Calculated properties

When TeSe2 (20-1) (C2) (a half layer of Te termination above Se, from the bulk band edges) is calculated with r2SCAN+rVV10, the ionisation energy is 4.91 eV. When RbPrTe4 (101) (P4/nbm) (Te termination above Te and RbPr, from the bulk band edges) is calculated with HSE06 hybrid DFT (remark: 4f levels left out), the ionisation energy is 4.02 eV. When monoclinic CoC2O4·2H2O (20-1) (CoC2O4 termination above 2 H, from the bulk band edges) is calculated with HSE06 hybrid DFT, the ionisation energy is 6.58 eV. We ran r2SCAN meta-GGA on scheelite-type RbReO4 (112) (O termination above O and O, from the bulk band edges) and found that its ionisation energy is 7.96 eV. We ran r2SCAN meta-GGA on tetragonal spinel Cu2GeO4 (110) (a half layer of Cu2O4 termination above Ge, Cu2O4, Ge, Cu2O4, Ge and Cu2O4, from the bulk band edges) and found that its ionisation energy is 7.37 eV. We ran HSE06 hybrid DFT on BaPr2MnS5 (102) (I4/mcm) (Pr termination above S, from the bulk band edges) (remark: 4f levels left out) and found that its ionisation energy is 5.40 eV. When the (110) surface of AgCd2GaTe4 (I-42m) (ending in AgGaTe2 over Te, from the bulk band edges) is calculated with HSE06 hybrid DFT, the ionisation energy is 5.57 eV. When BaV4O9 (10-1) (P2/c) (O termination above O, from the bulk band edges) is calculated with HSE06 hybrid DFT, the ionisation energy is 6.77 eV. We ran HSE06 hybrid DFT on AgScSe2 (10-11) (P-3m1) (a half layer of Ag termination above Se, from the bulk band edges) and found that its ionisation energy is 5.74 eV. When BiTe2Br4 (010) (P-1) (Te termination above Br, from the bulk band edges) is calculated with r2SCAN+rVV10, the ionisation energy is 6.30 eV. When Y2Ru2O7 (110) (Fd-3m) (a half layer of O termination above a half layer of YRu, a half layer of O and YRuO3, from the bulk band edges) is calculated with r2SCAN meta-GGA, the ionisation energy is 4.35 eV. When Y2Au5F21 (010) (P2/c) (2 F termination above 2 F, Au, 2 F, Au2F4 and 2 F, from the bulk band edges) is calculated with HSE06 hybrid DFT, the ionisation energy is 11.66 eV.